Simulation summary

Task: estimate the r2SCAN+rVV10 result for HfW2O8 (hafnium tungstate) [P-3m1] (remark: without LO-TO splitting).
Answer: ω_max(Γ) 1059 cm⁻¹